First-principles data

| crystal | symmetry | system | theory | remark | result |
|---|---|---|---|---|---|
| triclinic C18H4Br4N4S4 | P-1 | - | GAM | doubtful | hole conductivity effective mass (directional harmonic mean) 1.984 mₑ |
| monoclinic Ta5W2 | C2/m | - | DFT-PBEsol | - | electronic density of states near the Fermi level (within about 0.2 eV) 0.916 states/eV per atom |
| CaAgAuSiTe3Se | P1 | - | evGW@r²SCAN | - | theoretical electronic band gap 2.27 eV |
| Ca4Hf3O10 | I4/mmm | - | DFT-PBEsol | - | mean atomic volume 13.6 Å³/atom |
| trigonal Sc2CuIn3 | P3m1 | - | PET-OMAD-S (machine-learned potential) | without LO-TO splitting | highest phonon wavenumber at q = 0 (without LO–TO splitting) 220 1/cm |
| Y2ScInN4 | Cmmm | - | DFT-HSE06 | - | theoretical minimum direct band gap 1.909 eV |
| trigonal HfZrSiO6 | P3m1 | - | r²SCAN+rVV10 | doubtful | hole conductivity effective mass (directional harmonic mean) 1.410 mₑ |
| trigonal Cu2Co7Ni | P3m1 | at 20 GPa | DFT-r2SCAN | - | magnetic moment per atom 1.24 μ_B/atom |
| trigonal Ti2CoPd2Si4 | P-3m1 | uniaxial strain ∥ [11-20]: -0.8% | DFT-PBEsol | - | electronic density of states near the Fermi level (within about 0.2 eV) 0.593 states/eV per atom; ΔE vs. the undeformed cell 0.459 meV/atom; σ (uniaxial, tension positive) -1.071 GPa |
| monoclinic Pb3Te2Br2 | C2/m | (001) biaxial strain, ε = -1.5% | DFT-r2SCAN | - | maximum first-shell bond length around lead 3.334 Å; out-of-plane strain normal to (001) 0.494 % |
| trigonal Al2B6N5P3 | P3m1 | uniaxial strain ∥ [1-100]: -2% | DFT-PBEsol | - | mean atomic volume 9.1 Å³/atom |
| trigonal Os2Co3Ge | P-3m1 | - | DFT (LDA) | doubtful: it includes the strain energy of another functional's geometry | E_f 0.15 eV per atom |